Calculated properties

## ZrCo3 (R-3m), (11-20) surface
r²SCAN results
γ$_{surf}$: 2.31 J m-2

## GaO$_6$SbTi (P$\bar{4}$2$_1$m), (100) face
r²SCAN results
γ$_{surf}$: 1.26 J m-2

## SrCu2Ni2F12 (Pn-3), (110) surface
r2SCAN+U results
remark: may be polar
γ$_{surf}$: 0.88 J m-2

## C$_2$FeY (Amm2), (211) face
r²SCAN results
γ$_{surf}$: 1.80 J m-2

## Fr$_2$PtSb$_2$ (Cmcm), (350) face
r2SCAN+rVV10 results
γ$_{surf}$: 0.29 J m-2

## VWFe6 (P-6m2), (10-10) surface
r²SCAN results
γ$_{surf}$: 2.34 J m-2

## Al$_5$Mn$_3$Ni$_8$ (Pm$\bar{3}$m), (210) face
r²SCAN results
γ$_{surf}$: 2.19 J m-2

## brannerite-type MgV2O6 (C2/m), (11-2) surface
r²SCAN results
γ$_{surf}$: 0.94 J m-2

## B$_{22}$Ir$_2$Os$_3$V$_9$ (P$\bar{6}$m2), (10$\bar{1}$7) face
r²SCAN results
γ$_{surf}$: 3.19 J m-2

## Mg$_3$MoN$_4$ (C2/m), (201) face
r²SCAN results
γ$_{surf}$: 0.87 J m-2

## DyMo$_{2}$Fe$_{10}$ (#71), (013)-oriented surface
r²SCAN results
γ$_{surf}$: 2.45 J m-2

## MgNbO$_3$ (R3c), (10$\bar{1}$4) face
r²SCAN results
γ$_{surf}$: 1.28 J m-2